Computed values

1. BaSr3Pt4Te4 (space group C2/m, No. 12), uniaxial strain ∥ [010]: +0.5%: HSE06 hybrid DFT E(ε) − E(0) 0.319 meV atom⁻¹, σ (uniaxial, tension positive) 0.722 GPa
2. silver aluminum sulfide (space group P3m1, No. 156), uniaxial strain ∥ [11-20]: -1%: WC E(ε) − E(0) 0.601 meV atom⁻¹, σ (uniaxial, tension positive) -1.079 GPa
3. chalcopyrite AgInS2 (space group I-42d), +1.5% biaxial strain in the (001) plane: DFT (PBEsol) E(ε) − E(0) 1.506 meV atom⁻¹, average in-plane normal stress (+ tensile, − compressive) 0.676 GPa
4. AuCuO (space group P2_1/m, No. 11), ε_biax = -1% in the (100) plane: DFT (PBEsol) E(ε) − E(0) 0.358 meV atom⁻¹, average in-plane normal stress (+ tensile, − compressive) -0.351 GPa
5. ilmenite lithium niobate, uniaxial strain ∥ [1-100]: +2.25%: PET-OMat-S (machine-learned potential) E(ε) − E(0) 2.164 meV atom⁻¹, σ (uniaxial, tension positive) 2.623 GPa
6. CuInSn2O6 (space group R3), -1.5% uniaxial strain along [0001]: PET-OMat-S (machine-learned potential) E(ε) − E(0) 0.974 meV atom⁻¹, σ (uniaxial, tension positive) -1.550 GPa
7. Ti5TaSb2 (space group P-4m2, No. 115), uniaxial strain ∥ [001]: -2%: MACE-MPA-0 (machine-learned potential) E(ε) − E(0) 4.729 meV atom⁻¹, σ (uniaxial, tension positive) -4.381 GPa
8. FeCuGa2 (space group P4/mmm, No. 123), uniaxial strain ∥ [001]: +2.4%: SevenNet-0 (machine-learned potential) E(ε) − E(0) 1.031 meV atom⁻¹, σ (uniaxial, tension positive) 1.094 GPa
9. CoFeBi2O8 (space group Cmmm, No. 65), (100) in-plane biaxial strain of +2.25%, no out-of-plane cell relaxation: MACE-MPA-0 (machine-learned potential) E(ε) − E(0) 12.41 meV atom⁻¹, average in-plane normal stress (+ tensile, − compressive) 6.714 GPa
10. InCuFe2S4 (space group I-42m, No. 121), ε_biax = +1.5% in the (001) plane: SevenNet-0 (machine-learned potential) E(ε) − E(0) 1.516 meV atom⁻¹, average in-plane normal stress (+ tensile, − compressive) 0.779 GPa
11. Hg3Zn2S5 (space group I-4m2, No. 119), uniaxial strain ∥ [001]: +1%: DFT (PBEsol) E(ε) − E(0) 0.262 meV atom⁻¹, σ (uniaxial, tension positive) 0.371 GPa
12. YSc4N5 (space group R-3m, No. 166), uniaxial strain ∥ [1-100]: +2%: r2SCAN meta-GGA E(ε) − E(0) 5.064 meV atom⁻¹, σ (uniaxial, tension positive) 6.962 GPa
13. Zn5HgSe3Te3 (space group P3m1, No. 156), +4.5% [11-20]/[1-100] shear strain: DFT (PBEsol) E(ε) − E(0) 3.581 meV atom⁻¹, τ_shear 0.975 GPa
14. In3Ga2BSb6 (space group P3m1), -1% biaxial strain in the (11-20) plane: PET-OMat-S (machine-learned potential) E(ε) − E(0) 1.647 meV atom⁻¹, average in-plane normal stress (+ tensile, − compressive) -0.848 GPa
15. beta-Sn (space group I41/amd), +2.25% shear strain between [110] and [001]: PET-OMAD-S (machine-learned potential) E(ε) − E(0) 0.651 meV atom⁻¹, τ_shear 0.365 GPa
16. Ni6SiGe (space group P4/mmm, No. 123), uniaxial strain ∥ [100]: +2%: OFR2 E(ε) − E(0) 2.694 meV atom⁻¹, σ (uniaxial, tension positive) 4.594 GPa
17. demicheleite-(Br) (bismuth sulfobromide), ε_biax = +3.6% in the (010) plane: rev-vdW-DF2 E(ε) − E(0) 7.301 meV atom⁻¹, average in-plane normal stress (+ tensile, − compressive) 1.170 GPa
18. CdHg3S4 (space group P-43m, No. 215), (110) in-plane biaxial strain of +3%, no out-of-plane cell relaxation: TM E(ε) − E(0) 16.57 meV atom⁻¹, average in-plane normal stress (+ tensile, − compressive) 3.354 GPa
19. Te (space group P3121), +3.6% shear strain between [11-20] and [1-100]: MS-B86bl E(ε) − E(0) 1.678 meV atom⁻¹, τ_shear 0.436 GPa
20. Cr3Co (space group Pm-3n, No. 223), uniaxial strain ∥ [001]: -1.6%: PET-OMat-S (machine-learned potential) E(ε) − E(0) 3.344 meV atom⁻¹, σ (uniaxial, tension positive) -6.021 GPa
21. Pt3Al (space group Pm-3m), +2% biaxial strain in the (111) plane: PET-MAD-S 1.6 (machine-learned potential) E(ε) − E(0) 12.97 meV atom⁻¹, average in-plane normal stress (+ tensile, − compressive) 6.408 GPa
22. Zr4Au4AlGa3 (space group P-43m, No. 215), uniaxial strain ∥ [001]: +1%: r²SCAN+SOC E(ε) − E(0) 0.731 meV atom⁻¹, σ (uniaxial, tension positive) 1.140 GPa
23. CsLiZrF6 (space group P312, No. 149), ε_biax = +1.5% in the (0001) plane: PET-MAD-S 1.6 (machine-learned potential) E(ε) − E(0) 1.270 meV atom⁻¹, average in-plane normal stress (+ tensile, − compressive) 0.721 GPa
24. Sc6S2OSe6 (space group Imm2), -2.4% biaxial strain in the (001) plane: PET-MAD-S 1.6 (machine-learned potential) E(ε) − E(0) 2.818 meV atom⁻¹, average in-plane normal stress (+ tensile, − compressive) -0.592 GPa
25. Sc4CoCu3 (space group P4/mmm, No. 123), ε_biax = -3.6% in the (001) plane: MACE-MPA-0 (machine-learned potential) E(ε) − E(0) 20.16 meV atom⁻¹, average in-plane normal stress (+ tensile, − compressive) -5.289 GPa
26. c-indium oxide, ε_biax = +0.75% in the (111) plane: SevenNet-l3i5 (machine-learned potential) E(ε) − E(0) 1.033 meV atom⁻¹, average in-plane normal stress (+ tensile, − compressive) 1.601 GPa
27. RbZnAuTe2 (space group Cmme, No. 67), ε_biax = -2.4% in the (010) plane: DFT (PBEsol) E(ε) − E(0) 3.918 meV atom⁻¹, average in-plane normal stress (+ tensile, − compressive) -0.807 GPa
28. UBi2O6 (space group P-3m1, No. 164), ε_biax = +2% in the (0001) plane: r2SCAN meta-GGA E(ε) − E(0) 8.378 meV atom⁻¹, average in-plane normal stress (+ tensile, − compressive) 4.706 GPa
29. GaAl3As2P2 (space group Pm, No. 6), -4.5% strain along the [010] axis, no transverse cell relaxation: r2SCAN meta-GGA E(ε) − E(0) 23.04 meV atom⁻¹, σ (uniaxial, tension positive) -7.842 GPa
30. Zr2Ti2MoC4 (space group Cm, No. 8), ε_biax = -3% in the (001) plane: PET-MAD-S 1.6 (machine-learned potential) E(ε) − E(0) 33.32 meV atom⁻¹, average in-plane normal stress (+ tensile, − compressive) -15.07 GPa
31. Ru2NiCuAl2 (space group P4mm), +0.5% uniaxial strain along [100]: MACE-MPA-0 (machine-learned potential) E(ε) − E(0) 0.160 meV atom⁻¹, σ (uniaxial, tension positive) 0.786 GPa
32. Cu5AuAg2In6Sn2 (space group Fmm2, No. 42), ε_biax = -1.2% in the (010) plane: PET-OMAD-S (machine-learned potential) E(ε) − E(0) 1.173 meV atom⁻¹, average in-plane normal stress (+ tensile, − compressive) -0.898 GPa